We ran RPBE//rev-vdW-DF2 on AlF adsorbed on Ru(0001) (remark: the same calculation in rev-vdW-DF2 missed its lab check) and found that its Ead (negative = bound) is -2.54 eV and its E_form (ref. Al(s), HF(g), H2(g)) is -2.48 eV.
We ran r²SCAN+rVV10 on magnesium- and hafnium-codoped wurtzite AlN, with 16.7% and 16.7% of cation sites occupied, respectively ((0001) film at -2% biaxial strain, one quasi-random Al32Mg8Hf8N48 cell, single domain) (remark: this method missed its lab check) and found that its piezoelectric charge constant d33,f of a clamped film, perpendicular to the film plane is 6.22 pm/V.
When HfCl4 adsorbed on bare rutile SnO2(110) (coverage 0.78 per nm², intact) is calculated with ωB97M-V//r²SCAN+rVV10 (remark: not checked against measurements; partly dissociated, with a bond stretched by over 18%; depends on the slab's thickness; at best metastable, as a reacted form is lower in r2SCAN+rVV10), the energy of adsorption, negative when adsorption is favorable is -3.54 eV.
When vacancy-mediated migration of Ag in Nb2N [P-31m] (on Nb's site, paired with a vacancy of Nb, rich limits set by the pure elements or spontaneous vacancies, ignoring other compounds) is calculated with DFT-r2SCAN (remark: this method missed its lab check; diffusion in real samples may be far faster), the Q with thermal equilibrium vacancies (Nb-rich limit) is 5.97 eV and the Q with thermal equilibrium vacancies (N-rich limit) is 4.39 eV.
We ran HISS + transition-state theory with r²SCAN prefactors on H_i in a-In-Ga-O (In:Ga = 1:2) (180-atom sample no. 4) (remark: a learned potential made the glass; the activation energy is too high, to judge by measurements) and found that its Ea of defect diffusion in charge state +1, 100–400 °C is 1.61 eV and its log10 of the diffusion pre-exponential factor D0 in cm²/s, charge state +1, 100 to 400 °C is -1.7.
When the gas-phase dissociative ionization e⁻ + GaH(NH2)2 → Ga(NH2)2 + H⁺ + 2 e⁻ is calculated with CCSD(T)//ωB97X-D3(BJ) (remark: not checked against measurements), the thermochemical threshold at 0 K is 17.19 eV.
We ran LAK on r²SCAN geometries on an O atom (bonded to 2 Ga and 2 Zn; 2.53 Å from the defect) at interstitial H (charge -1; as a hydroxyl; nearest metals Zn at 2.4 Å, Ga at 2.5 Å, Ga at 2.6 Å, In at 2.8 Å and Ga at 2.8 Å) in amorphous 2:1:2 indium-gallium-zinc oxide (remark: such values missed their lab check; a learned potential made the glass; the structure isn't a minimum in HSE06; it may ionize in a larger cell; metals trap two of the electrons, and in HSE06 such forms are almost never as stable as charge +1; includes a lasting rearrangement of the glass) and found that its NQCC C_Q for ¹⁷O is 2.54 MHz.
When the reaction SiH4(g) → SiH3* + H* (dissociative adsorption) at the two atoms of one dimer (bare Si and bare Si) on clean Si(001)-(2×1) (2.36 nm² cell) is calculated with transition-state theory on r²SCAN+rVV10 (remark: this method missed its lab check on barriers), the log10 k (s⁻¹) for barrier crossing from the adsorbed state, 800 °C is 11.0 and the log10 k (s⁻¹) for barrier crossing from the adsorbed state, 1000 °C is 11.1.
We ran DFT-r2SCAN on Si on Al's site next to a vacancy of Al in wurtzite AlN [P63mc] (in its lowest form at each charge) (remark: not checked against measurements) and found that its (−/2−) thermodynamic transition level above the valence band edge is 2.00 eV, its pressure coefficient of the (-1/-2) charge transition level with respect to the valence band edge is 6 meV/GPa and its pressure coefficient of the depth of the (-1/-2) charge transition level below the conduction band edge is 36 meV/GPa.
We ran r²SCAN-D4//ωB97X-D3(BJ) on the gas-phase dissociative electron attachment e⁻ + TMDSO → CH3SiHOSiH(CH3)2 + CH3⁻ (parent molecule: 1,1,3,3-tetramethyldisiloxane) (remark: not checked against measurements) and found that its thermochemical threshold at 0 K is 3.78 eV.
When one CO2 molecule in densified SiO2 glass (at one cell's lowest site, centred 2.66 Å from the nearest atom of the undisturbed glass, closest contact C to O 2.73 Å) is calculated with PBE0-D3(BJ) on r²SCAN+rVV10 geometries (remark: not checked against measurements; the glass is a bond-switching model), the insertion energy (from the gas phase, negative when bound) is -0.18 eV.
When the reaction SiMe2(tBu)(NMe2) → SiMe2(tBu)* + NMe2* (SiMe2(tBu)(NMe2) = (tert-butyl)(dimethylamino)dimethylsilane) on bare Cu(111) (0.88 nm² cell, gas at 10 Pa) is calculated with transition-state theory on r²SCAN+rVV10 (remark: this method missed its lab check on sticking probabilities; the product can fall back, so it assumes a further step that takes 1 s; with estimated vibrations), the log10 of the net rate per site in s⁻¹ at 150 °C, for this reaction in the absence of competing ones is -15.2, the log10 of the net rate per site in s⁻¹ at 250 °C, for this reaction in the absence of competing ones is -12.6, the log10 of the net rate per site in s⁻¹ at 350 °C, for this reaction in the absence of competing ones is -10.9 and the log10 of the net rate per site in s⁻¹ at 450 °C, for this reaction in the absence of competing ones is -10.9.
We ran DFT (LDA) on calcium and hafnium co-doped GaN, rocksalt phase, at 4.17% and 4.17% of the cation sites, respectively (stress-free, one quasi-random Ga44Ca2Hf2N48 cell) (remark: not checked against measurements) and found that its lattice parameter a is 4.229 Å.
When the gas-phase dissociative ionization e⁻ + HfBr(NMe2) → HfBr + NMe2⁺ + 2 e⁻ is calculated with ωB97M-V//ωB97X-D3(BJ) (remark: not checked against measurements; the spin-orbit correction may lower a closed shell slightly too much; a ground state's spin is unsure; the ion is taken intact, though it has a lower isomer), the thermochemical threshold at 0 K is 12.88 eV.
When the band of the O-H stretch of OH bonded to two Ta (the higher in wavenumber of 2 such; one mode per cell) on amorphous Ta2O5 surface model (OH coverage = 4.7 nm⁻²) (1.3 nm² cell) is calculated with r²SCAN+rVV10 (remark: one small patch, and a learned potential made the glass), the bond length averaged over the stretching bonds is 0.961 Å and the bond-parallel Cartesian force constant k∥ between the two bonded atoms is 49.7 eV/Å².
We ran DFT-r2SCAN on Ni-substituting Ta at the [001] symmetric tilt Σ5 (310) grain boundary in CsCl-type NiAl (substituting for Ni 1.4 Å from the boundary plane, one solute atom per 0.78 nm²) (remark: not checked against measurements) and found that its impurity segregation energy with respect to a substitutional lattice site in bulk NiAl (negative if bound) is -0.98 eV.
We ran DFT (LDA) on orthorhombic antipolar Hf0.5Zr0.5O2 (space group No. 61, Pbca) containing cerium on 6.25% of its cation sites (clamped to the polar phase's (001) plane at +1% biaxial strain, in its own lowest orientation, one quasi-random Hf15Zr15Ce2O64 cell) (remark: not checked against measurements) and found that its theoretical band gap (counting any defect levels) is 2.3 eV.
When one Sn atom on free-standing monolayer 1H-WSe2 with O in place of one Se of the upper face is calculated with RPBE on r²SCAN+rVV10 geometries (remark: the same calculation in r2SCAN+rVV10 missed its lab check), the −ΔE_ads at the most stable site, relative to the free atom is 0.39 eV, the ETS (through-sheet penetration, free atom = 0) is 4.83 eV, the energy of the most strongly bound site measured from the adatom state on the pristine sheet is 0.07 eV and the energy change from an adatom on the pristine sheet to the transition state for crossing the sheet is 5.29 eV.
When Pca2₁ ZrO2 with 12.5% Sc on cation sites, compensated by vacancies on 3.12% of O sites (stress-free, one quasi-random Zr28Sc4O62 cell, single domain, axis 1 the long one and 3 along the polarization as counted from fluorite) is calculated with DFT-r2SCAN (remark: not checked against measurements; the polar phase is strongly distorted; functionals disagree widely), the 33 component of the piezoelectric strain tensor d is 0.2 pm/V and the effective thin-film piezoelectric constant d33,f, clamped in plane, along c is -0.88 pm/V.
When the ligand redistribution SiHCl3(g) + TiCl4(g) → SiCl4(g) + TiHCl3(g) is calculated with r²SCAN-D4//ωB97X-D3(BJ) (remark: not checked against measurements), the enthalpy barrier at 298 K with respect to the free reactants on the singlet potential energy surface is 119.6 kJ mol⁻¹.
When an In atom (bonded to 6 O at 2.12 to 2.43 Å) in amorphous 2:3:1 indium-gallium-zinc oxide (defect-free, quenched sample 1) is calculated with r²SCAN with semicore states (remark: such values missed their lab check, which had only other elements; a learned potential made the glass), the C_Q (e²qQ/h) of ¹¹⁵In is 121 MHz.
We ran DFT-r2SCAN on an O atom (bonded to 4 Zn at 1.93 to 2.01 Å) in amorphous In-Zn oxide (In:Zn = 1:5) (defect-free, quenched sample 1) (remark: such values missed their lab check; a learned potential made the glass) and found that its NQCC C_Q for ¹⁷O is -1.60 MHz and its asymmetry parameter η of the electric field gradient tensor is 0.71.
We ran r²SCAN + T-matrix and Boltzmann transport on interstitial Mg in Ge (charge +2, no free-carrier scattering, 1e20 defects/cm³) (remark: this method missed its lab check on dopants that give free carriers) and found that its lattice thermal conductivity κL at 200 K is 73.0 W m-1 K-1, its lattice thermal conductivity κL at 400 K is 36.7 W m-1 K-1 and its lattice thermal conductivity κL at 600 K is 24.5 W m-1 K-1.
We ran scalar-relativistic r²SCAN on a free pair of neutral helium and beryllium atoms (lowest electronic state found, spin-unrestricted) and found that its expectation value of S² at a separation of 0.25 Å is 0.00, its expectation value of S² at a separation of 0.3 Å is 0.00, its expectation value of S² at a separation of 0.35 Å is 0.00, its expectation value of S² at a separation of 0.4 Å is 0.00, its expectation value of S² at a separation of 0.45 Å is 0.00 and its expectation value of S² at a separation of 0.5 Å is 0.00.
When RhCl(PF3) adsorbed on Rh(111) precovered with 4.0 I per nm² (1.01 nm² cell) is calculated with RPBE//rev-vdW-DF2 (remark: the same calculation in rev-vdW-DF2 missed its lab check on clean surfaces), the energy of formation from Rh(s), HCl(g), HF(g), PH3(g) and H2(g) is -1.38 eV and the adsorption energy relative to that on the clean surface (positive = destabilized) is 0.46 eV.
When an anatase TiO2 supercell of 8 formula units with 2 Ti replaced by La and 2 H added interstitially (lowest arrangement found, stress-free, space group P-1, the ideal anatase cell's axes a ≤ b) is calculated with r²SCAN+rVV10 (remark: this method missed its lab check; the anatase cell is partly reconstructed), the soft-mode frequency ωs in the a direction is 250 1/cm, the soft-mode frequency along the b axis is 240 1/cm, the c-axis soft-mode frequency is 153 1/cm, the soft-mode dielectric strength normalised to the sum over all polar phonons (E ∥ a) is 0.25, the soft-mode dielectric strength normalised to the sum over all polar phonons (E ∥ b) is 0.38 and the soft-mode fraction of the ionic dielectric constant along c is 0.19.
When TiNiGe [Pnma] (r2SCAN structure, axes b < a < c) is calculated with r²SCAN + SOC, the Fermi velocity averaged over the Fermi surface is 2.23 ×10⁵ m/s.
We ran harmonic transition-state theory on rev-vdW-DF2 on the reaction H2* + I* → HI* + H* on Al-terminated Al3Ta(110) (remark: this method missed its lab check on barriers) and found that its log10 of the forward rate constant in s⁻¹ at 200 °C, per site at unit coverages is -5.9, its log10 of the forward rate constant in s⁻¹ at 300 °C, per site at unit coverages is -3.1, its log10 of the forward rate constant in s⁻¹ at 400 °C, per site at unit coverages is -1.1 and its log10 of the backward rate constant in site⁻¹ s⁻¹ at 300 °C and unit coverages is 12.7.
When amorphous V3Si (a-V3Si) (melt-quenched) is calculated with DFT-PBEsol (remark: a learned potential made the glass), the d_min(Si–Si) is 2.24 Å, the separation of the closest Si–V pair is 2.27 Å and the d_min(V–V) is 2.24 Å.
When the As(O)H + O⁺ + 2e⁻ channel in the electron ionization of gas-phase AsO2H is calculated with CCSD(T)//ωB97X-D3(BJ) (remark: not checked against measurements), the thermochemical threshold at 0 K is 17.17 eV.
We ran ωB97M-V//ωB97X-D3(BJ) on the gas-phase dissociation TaMe2 → TaMe + CH3 (remark: not checked against measurements) and found that its bond dissociation energy (BDE) at 0 K is 3.05 eV.
When an H atom (neighbours Zn at 1.61 Å (which has 3 O), Zn at 1.71 Å (4 O); nearest O at 2.34 and 2.73 Å) at interstitial H (charge -1; as H on metal; nearest metals Zn at 1.6 Å, Zn at 1.7 Å, Zn at 2.9 Å, Zn at 3.1 Å and In at 3.3 Å) in amorphous InGaZnO4 of low density (5.53 g/cm³) is calculated with LAK on r²SCAN geometries (remark: such values missed their lab check, which had only other elements; a learned potential made the glass; usually not the lowest form at this charge), the C_Q (e²qQ/h) of ²H is 0.066 MHz and the asymmetry parameter η of the electric field gradient tensor is 0.55.